First-principles data

According to r2SCAN+rVV10, a Cl atom (bonded to O and Zn of the surface; accepting an H bond from O) of reacted Cl2 (split into Cl (on Zn) and Cl (on O and Zn)) on hydroxyl-covered wurtzite-type ZnO(0001) bearing 5.6 bridge-bonded OH groups per square nanometer (surface coverage 0.92 nm⁻²) (remark: the slab has an unscreened polarization field; other products may be lower) has a chlorine–oxygen bond distance to the surface of 1.69 Å, a chlorine–zinc bond distance to the surface of 2.53 Å, a H···A hydrogen-bond length (accepted from O) of 2.52 Å and a perpendicular height above the outermost heavy atom of the adsorbate-free substrate of 0.9 Å.